Simulation summary

1. CsLiZnAl2Te5 (space group P2221), (010)-oriented surface: r²SCAN+rVV10 ionisation potential from a semi-local functional 1.75 eV, E_vac − E_CBM (semilocal DFT) 0.10 eV
2. Ag2NiFeSe4 (space group I-4): r²SCAN+rVV10 volume per atom 22.8 A^3/atom
3. Fe3Co (space group P4/mmm): r2SCAN meta-GGA modulus of elasticity in shear 108 GPa, Young's modulus E 273 GPa
4. Hg3Te2Br2 (space group I213): r²SCAN+rVV10 formation energy from the elements -0.41 eV atom⁻¹
5. TlGa26As27 (space group F-43m): r²SCANh magnetization M 0.00 Bohr magnetons per atom
6. Fe5AsTe3 (space group P4mm): r2SCAN meta-GGA magnetization M 0.00 Bohr magnetons per atom
7. Ga5GeBiAs3 (space group Cm): r2SCAN meta-GGA theoretical E_gap 0.00 eV
8. A15 Nb3In, (321)-oriented surface: r2SCAN meta-GGA surface energy γ 2.06 J/m^2